Simulation summary

When CuGeP2 (P-4m2, #115) is calculated with r2SCAN+rVV10, the density is 4.49 g cm⁻³, the energy above the convex hull of competing phases is 41 meV per atom, the cohesive energy is 3.92 eV per atom and the total density of states (TDOS) at EF is 0.33 per eV per atom. We ran r2SCAN+rVV10 on CsBi2ClF6 (C2/m) and found that its calculated band gap Eg is 5.1 eV. When Mg2Ir3As (P63/mmc) is calculated with DFT-r2SCAN, the net magnetization is 0.0 μB per atom. When SrLuAu4 (P4/mmm, #123) is calculated with DFT-r2SCAN, the V/N is 22 Å³ per atom. We ran r2SCAN+rVV10 on CsPt2Ge2 (I4/mmm) and found that its V/N is 24 Å³ per atom. When LiTa2Se4 (P-3m1) is calculated with PBE+D3, the E_form is -1.0 eV per atom. When CrOBr2 (C2/m, #12) is calculated with r2SCAN+rVV10, the V/N is 20 Å³ per atom. When Cd2Cl3 (C2/m) is calculated with r2SCAN+rVV10, the min ω_opt(Γ) is 29 cm^-1 and the top of the phonon spectrum at Γ with the LO–TO correction applied is 237 cm^-1. We ran r2SCAN+rVV10 on ScCuSi (Pnma, #62) and found that its solar absorptance αs (flat surface) is 48 %, its Q_LSP (−ε′/ε″) at 633 nm is 0.00, its optical reflectance for 633 nm light is 51 %, its light transmittance τv of a layer of thickness 10 nm under daylight illumination is 25 % and its reflectance difference between polarizations at 633 nm is 6 points. We ran DFT-r2SCAN on HfTiB2 (P2_1/m, #11) and found that its E_form is -0.8 eV per atom. When sodium tin trifluoride (P6_3mc, #186) is calculated with DFT-HSE06, the calculated minimum direct band gap is 5.53 eV. When Bi2TaO4(AsO4) (I-4, #82) is calculated with DFT-r2SCAN, the net magnetization is 0.0 μB per atom.